Calculated properties

Formula & Functional & Remark & ΔE$_v$ (hole barrier) [eV] & IPE barrier Φ$_e$ [eV] & measured \\
\hline
zirconia deposited on silicon(001) & r²SCAN with hybrid band edges & a learned potential made the glass; this method failed its lab check & 3.29 & 2.24 & the interface of Si with ZrO2 (cubic): valence band offset = 3.04 eV (Si's edge is the higher, film, (001) face, yttria-stabilised ZrO2, 3.0 nm epitaxial on Si(001), no interfacial oxide, XPS core-level alignment) \\